First-principles data

PBEsol gives the band of the O-H stretch of hydrogen-bonded OH bonded to Si (the lower in wavenumber of 2 such; one mode per cell) at the reacting site before the step O-H* + SiH3(NiPr2) → O-SiH3* + HNiPr2 on OH-terminated amorphous SiO2 (4.1 OH nm⁻²) (in-plane cell area of 1.5 nm²) (remark: not checked against measurements; one small patch, and a learned potential made the glass) an integrated IR absorption intensity per cell, polarised along the surface normal of 21 km/mol.
r2SCAN gives a Ga atom (bonded to 4 O; 3.50 Å from the defect) at an O vacancy (charge 0; the missing O was bonded to 1 In, 1 Ga and 1 Zn; nearest metals Ga at 1.5 Å, Zn at 1.8 Å, In at 1.8 Å, In at 3.4 Å and Zn at 3.4 Å) in InGaZnO4 (amorphous, quench rate = 3 K/ps) (remark: such values missed their lab check; a learned potential made the glass) a ⁷¹Ga QCC (C_Q) of 15.3 MHz and a quadrupolar asymmetry parameter ηQ of 0.58.
LAK on r2SCAN geometries gives a Ga atom (bonded to 4 O; 3.10 Å from the defect) at an O vacancy holding one H (charge +1; as H on metal; the missing O was bonded to 1 In, 1 Ga and 1 Zn; nearest metals Zn at 1.7 Å, Ga at 2.0 Å, In at 2.6 Å, Ga at 3.1 Å and Ga at 3.2 Å) in amorphous 1:3:2 indium-gallium-zinc oxide (remark: such values missed their lab check; a learned potential made the glass) a ⁷¹Ga QCC (C_Q) of 16.4 MHz.
LAK on r2SCAN geometries predicts that an In atom (neighbours O at 2.07, 2.13, 2.14, 2.31, 2.40 and 2.44 Å; nearest metal In at 3.11 Å; 4.79 Å from the defect) at an O vacancy (charge +1; the missing O was bonded to 3 In; nearest metals In at 2.0 Å, In at 2.0 Å, In at 2.4 Å, Ga at 3.2 Å and In at 3.5 Å) in In-Ga-O in the amorphous phase (In:Ga at. ratio 1:1) (remark: not checked against measurements; a learned potential made the glass; the isotropic part lacks core polarization; this form is never the stable one in HSE06) has a ¹¹⁵In hyperfine tensor average (Axx + Ayy + Azz)/3 of 101 MHz, a principal value of A(¹¹⁵In) with the smallest magnitude of 96.0 MHz, a principal ¹¹⁵In hyperfine coupling constant of intermediate magnitude of 97.0 MHz and a principal hyperfine parameter Aii of ¹¹⁵In (largest in magnitude) of 110 MHz.
harmonic transition-state theory on optB88-vdW//rev-vdW-DF2 gives the reaction SiCl3CH3* → SiCl2CH3* + Cl* on Si-terminated tetragonal MoSi2(112) (remark: the same calculation in rev-vdW-DF2 missed its lab check on barriers) a log10 of the rate constant of the forward reaction in s⁻¹ at 200 °C of 4.2, a log10 of the rate constant of the forward reaction in s⁻¹ at 300 °C of 5.6, a log10 of the rate constant of the forward reaction in s⁻¹ at 400 °C of 6.6, a 300 °C reverse rate constant per site at unit coverages, log10(k/s⁻¹) of -5.5 and a log10 of the reaction probability per incident gas molecule at 300 °C of -6.1.
rev-vdW-DF2 with HSE06 band edges gives a Ta atom occupying a B lattice site in zinc-blende BN (chemical potentials referenced to the elemental phases) (remark: not converged with the cell's size; not checked against measurements) a ΔHf (EF = E_VBM + Eg/2) of 10.73 eV and an equilibrium charge state for a mid-gap Fermi level of 1 e.
r2SCAN+rVV10 predicts that cerium-doped HfO2 in the polar Pca2_1 phase, Ce on 12.5% of cation sites ((111)-oriented film at 0% biaxial strain, single Hf28Ce4O64 special quasirandom structure) (remark: not checked against measurements) has an average clamped static dielectric constant of 23.6, an out-of-plane static dielectric constant at fixed strain of 23.5, a mean high-frequency relative permittivity of 5.03, a clamped static relative permittivity along a (long axis) of 20.8, a b-axis static k value at fixed strain of 25.1 and a clamped static relative permittivity along the polar axis c of 24.9.
r2SCAN predicts that a complex of F in an interstitial position and F in an interstitial position in diamond cubic Si (ground-state structure at each charge state q) has an Ω_rel at q = 0 of 14.7 Å³, a (dE_f/dε_∥)_min over orientations, (001) biaxial strain, tension positive, q = 0 of -240 meV/%, a maximum dE_f/dε over defect orientations for biaxial tensile strain in the (001) plane, charge state 0 of -49 meV/%, a strain derivative of the defect formation energy for uniaxial stress along [110] (tensile strain positive), charge state 0, minimum over defect orientations of -229 meV/% and a maximum ∂E_form/∂ε over orientations, uniaxial tension along [110] with lateral relaxation, charge state 0 of 5 meV/%.
r2SCAN predicts that a freestanding 1.89 nm thick membrane with (111) surface orientation, made of intermetallic Al3Sc (Pm-3m) (8-atomic-layer slab, ordered O adsorption on the top side at 3.5 × 10¹⁴ atoms/cm², conduction along [10-1] at 300 K, site-projected within atomic spheres) has a fraction of the ballistic conductance carried by the adsorbed O atoms of 1.4 %, a fraction of the ballistic conductance carried by layer 1 from the top (Al/Sc) of 11.2 %, a fraction of the ballistic conductance carried by layer 2 from the top (Al/Sc) of 12.0 %, a fraction of the ballistic conductance carried by layer 3 from the top (Al/Sc) of 10.3 %, a fraction of the ballistic conductance carried by layer 4 from the top (Al/Sc) of 11.6 % and a fraction of the ballistic conductance carried by layer 5 from the top (Al/Sc) of 11.5 %.
CCSD(T)//ωB97X-D3(BJ) predicts that gaseous ZnFI (name: fluoroiodozinc) has a vertical ionization potential of 10.22 eV.
r2SCAN gives a Zn atom (bonded to 4 O; 2.62 Å from the defect) at interstitial H (charge -1; as H on metal; nearest metals Zn at 1.7 Å, Zn at 1.7 Å, Zn at 2.6 Å, Ga at 2.6 Å and Zn at 3.4 Å) in Ga-Zn-O in the amorphous phase (Ga:Zn at. ratio 1:2) (remark: such values missed their lab check; a learned potential made the glass; usually not the lowest form at this charge) a C_Q(⁶⁷Zn) of -32.8 MHz and a quadrupolar asymmetry parameter ηQ of 0.72.
HSE06 on r2SCAN+rVV10 geometries gives a free-standing (100) film of 6 cation layers cut from antipolar orthorhombic (Pbca) HfO2 (indexed on a 10.0 × 5.2 × 5.0 Å cell, with 1 NH3 taken up on each face per 26 Å² cell) (remark: not checked against measurements; sensitive to the arrangement of H; the k-mesh can miss a band edge) an electron affinity E_vac − EC (bulk EC, avg. of both faces) of 0.46 eV.
r2SCAN+rVV10 predicts that a C atom (in C3H9Si; bonded to 3 H and Si; one of 3 alike) of the adsorbed product of the step O-H* + SiMe3(NMe2) → O-SiMe3* + HNMe2 on hydroxyl-covered hexagonal La2O3(0001) bearing 10.0 OH groups per square nanometer (adsorbed at a surface density of 0.83 × 10¹⁴ per cm²) (remark: one of several forms of this termination; the surface is metastable, as it has a lower form; the product may have lower forms) has a shortest C-H bond distance of 1.09 angstrom, a largest bond length d(C–H) of 1.10 angstrom, a carbon–silicon bond length of 1.88 angstrom and a height z (z = 0 at the top heavy atom of the adsorbate-free surface) of 1.7 angstrom.
transition-state theory on rev-vdW-DF2//r2SCAN+rVV10 gives pyrrole adsorbed on bare W(110) (1.13 nm² cell) (remark: this method missed its lab check on desorption) an Arrhenius parameter Ea of molecular desorption at 250 °C of 2.35 eV, a log10 of the molecular desorption rate constant in s⁻¹ at 150 °C of -9.3, a log10 of the molecular desorption rate constant in s⁻¹ at 250 °C of -4.0, a log10 of the molecular desorption rate constant in s⁻¹ at 350 °C of -0.3 and a log10 of the molecular desorption rate constant in s⁻¹ at 450 °C of 2.2.
binary-encounter-Bethe (BEB) theory on Hartree-Fock orbitals with an ωB97M-V threshold predicts that gaseous ZrCl(OMe) (name: chloro(methoxo)zirconium) (remark: not checked against measurements; its ionization threshold is unsure; Hartree-Fock's electronic state may differ from DFT's; a ground state's spin is unsure) has a maximum total electron-impact ionization cross section of 12.4 Å² and an electron energy at the peak of the ionisation cross section of 71 eV.
DD-PBE0 + transition-state theory with r2SCAN prefactors predicts that hydrogen interstitial (H_i) in amorphous In-Zn oxide with In:Zn = 2:1 (N = 168 atoms, sample 2) (remark: a learned potential made the glass; the activation energy is too high, to judge by measurements) has a log10 diffusion coefficient (cm²/s) of the defect with charge +1 at T = 100 °C of -19.1, a log10 diffusion coefficient (cm²/s) of the defect with charge +1 at T = 200 °C of -15.1, a log10 diffusion coefficient (cm²/s) of the defect with charge +1 at T = 300 °C of -12.6 and a log10 diffusion coefficient (cm²/s) of the defect with charge +1 at T = 400 °C of -10.9.